DFT results

When the reaction Al(CH3)2* → AlCH3* + CH3(g) (desorption of a radical) at a surface As atom on otherwise bare AlAs(110) (1.36 nm² simulation cell) is calculated with r²SCAN+rVV10 (remark: not checked against measurements), the desorption reaction energy is 2.97 eV.

When the reaction In(CH3)2* → InCH3* + CH3(g) (desorption of a radical) at a surface As atom on otherwise clean GaAs(110) (1.35 nm² cell) is calculated with RPBE//r²SCAN+rVV10 (remark: not checked against measurements), the desorption reaction energy is 1.54 eV.